First-principles data

## Ti2Se (C2/m), (100) surface, 13.7 Å film
DFT-PBEsol results
calculated electronic band gap: 0.0 eV

## LiNbO3-type ZnSnO3 (R3c)
DD-RSH-CAM results
calculated electronic band gap: 4.2 eV
observed: band gap 3.4 eV